| formula | symmetry | case | lab value | method | remark | result |
|---|---|---|---|---|---|---|
| AlPdTe4 | C2/m | -2.4% biaxial strain in the (001) plane | - | r2SCAN+SOC | - | density of states within about 0.2 eV of the Fermi level 0.412 states/eV per atom |
| AlCaIn3 | I4mm | at 2 GPa | - | r2SCAN+D3(BJ)+SOC | - | density of states within about 0.2 eV of the Fermi level 0.222 states/eV per atom |
| MnRh2Al | Fm-3m | - | - | DFT (r2SCAN) | - | density of states within about 0.2 eV of the Fermi level 0.588 states/eV per atom; mean Fermi velocity 3.131 10⁵ m/s; spin polarisation near the Fermi level 61.57 %; largest spin moment on one atom 3.836 μB |
| Ca3MgAg2 | P4/mmm | - | - | DFT-LDA | - | density of states within about 0.2 eV of the Fermi level 0.829 states/eV per atom |
| AgBaSi | P63/mmc | on the lattice of BaCuSi | - | DFT (PBEsol) | - | density of states within about 0.2 eV of the Fermi level 0.588 states/eV per atom; Drude plasma energy (mean over directions) 4.765 eV; Drude plasma energy (in the basal plane) 5.624 eV; Drude plasma energy (along c) 2.208 eV; resistivity times mean free path, ρλ (mean over directions) 14.30 10⁻¹⁶ Ω m²; resistivity times mean free path, ρλ (in the basal plane) 10.88 10⁻¹⁶ Ω m² |
| Co2MnSn | Fm-3m | - | ordered moment = 3.6 μB (L2_1, for Mn) | DFT (PBEsol) | - | density of states within about 0.2 eV of the Fermi level 0.326 states/eV per atom; mean Fermi velocity 5.376 10⁵ m/s; spin polarisation near the Fermi level 81.82 %; largest spin moment on one atom 3.146 μB |
| NiPt3Ta6 | Amm2 | +0.75% biaxial strain in the (100) plane | - | DFT (r2SCAN) | - | density of states within about 0.2 eV of the Fermi level 0.760 states/eV per atom; energy relative to the unstrained cell 2.262 meV/atom; mean in-plane stress, positive in tension 2.757 GPa |
| Al2Ti | Cmmm | +4.5% shear strain between [100] and [001] | - | mBEEF | - | density of states within about 0.2 eV of the Fermi level 0.399 states/eV per atom; energy relative to the unstrained cell 9.085 meV/atom; shear stress 4.211 GPa |
| SiTa | P213 | - | - | hybrid DFT (HSE06) | - | density of states within about 0.2 eV of the Fermi level 0.259 states/eV per atom |
| Ca2PdSi | Amm2 | - | - | LAK | - | density of states within about 0.2 eV of the Fermi level 0.516 states/eV per atom; mean Fermi velocity 4.290 10⁵ m/s |
| GeTi2 | P4/nmm | - | - | rev-vdW-DF2 | - | density of states within about 0.2 eV of the Fermi level 0.905 states/eV per atom |
| La3Hg2 | I4/mmm | - | - | hybrid DFT (HSE06) | - | density of states within about 0.2 eV of the Fermi level 1.078 states/eV per atom |
| NVW | Imma | - | - | r2SCAN+SOC | - | density of states within about 0.2 eV of the Fermi level 0.429 states/eV per atom |
| Ag2Zr2Zn | I4/mmm | - | - | r2SCAN+rVV10 | - | density of states within about 0.2 eV of the Fermi level 0.856 states/eV per atom |
| Ag3CuNi | Cm | at 4 GPa | - | r2SCAN+rVV10 | - | density of states within about 0.2 eV of the Fermi level 0.398 states/eV per atom |
| C3Hf2Ta2 | I4/mmm | - | - | BEEF-vdW | - | density of states within about 0.2 eV of the Fermi level 0.557 states/eV per atom |
| InTiZnZr | P4mm | - | - | DFT (r2SCAN) | - | density of states within about 0.2 eV of the Fermi level 0.925 states/eV per atom; mean Fermi velocity 2.521 10⁵ m/s; Drude plasma energy (mean over directions) 3.454 eV; Drude plasma energy (in the basal plane) 3.925 eV; Drude plasma energy (along c) 2.231 eV; resistivity times mean free path, ρλ (mean over directions) 13.69 10⁻¹⁶ Ω m² |
| BaTeSe2 | P4mm | -2% biaxial strain in the (001) plane | - | BEEF-vdW | doubtful: the k-points may have missed a band edge, or a crossing of bands | density of states within about 0.2 eV of the Fermi level 0.015 states/eV per atom |
| AlGe2InLa | P3m1 | - | - | DFT (r2SCAN) | - | density of states within about 0.2 eV of the Fermi level 0.355 states/eV per atom |
| AlNi2 | Cmc21 | - | - | DFT-LDA | - | density of states within about 0.2 eV of the Fermi level 0.719 states/eV per atom |
| Ca2Mg3Pd | R-3m | - | - | r2SCAN+SOC | doubtful | density of states within about 0.2 eV of the Fermi level 0.525 states/eV per atom |
| CrHfPt4 | Pmmm | on the lattice of HfMoPt4 | - | hybrid DFT (HSE06) | - | density of states within about 0.2 eV of the Fermi level 0.427 states/eV per atom; spin polarisation near the Fermi level 9.02 %; largest spin moment on one atom 3.598 μB |
| Cu3NiY4 | P4/mmm | - | - | WC+SOC | - | density of states within about 0.2 eV of the Fermi level 0.706 states/eV per atom |
| HfVW2 | F-43m | - | - | HSEsol | - | density of states within about 0.2 eV of the Fermi level 0.975 states/eV per atom; mean Fermi velocity 5.773 10⁵ m/s |
| VZn3 | P63/mmc | - | - | HSEsol | - | density of states within about 0.2 eV of the Fermi level 0.237 states/eV per atom; spin polarisation near the Fermi level -22.78 %; largest spin moment on one atom 1.574 μB |
| GeIr2Zn | P4/mmm | - | - | HISS+SOC | - | density of states within about 0.2 eV of the Fermi level 0.171 states/eV per atom |
| TiF3 | Pm-3m | - | - | optB88-vdW | - | density of states within about 0.2 eV of the Fermi level 0.559 states/eV per atom; mean Fermi velocity 2.566 10⁵ m/s; spin polarisation near the Fermi level 99.78 %; largest spin moment on one atom 0.908 μB |
| CuRh2V | Ama2 | - | - | DFT (r2SCAN) | - | density of states within about 0.2 eV of the Fermi level 0.494 states/eV per atom |
| As2ScTi2Zr | I4mm | - | - | DFT (PBEsol) | - | density of states within about 0.2 eV of the Fermi level 0.746 states/eV per atom; shear modulus (Hill average) 76.39 GPa; Young's modulus (Hill average) 191.9 GPa; elastic constant C11 194.0 GPa; elastic constant C12 114.9 GPa; elastic constant C13 75.12 GPa |
| Cu3In4 | Cmmm | on the lattice of Rh3In4 | - | OFR2 | - | density of states within about 0.2 eV of the Fermi level 0.330 states/eV per atom |
| GeMgO5Zn3 | Imm2 | - | - | DFT-LDA | - | density of states within about 0.2 eV of the Fermi level 0.058 states/eV per atom |
| BaLi4Pt2 | I4/mmm | - | - | DFT-LDA | - | density of states within about 0.2 eV of the Fermi level 0.521 states/eV per atom |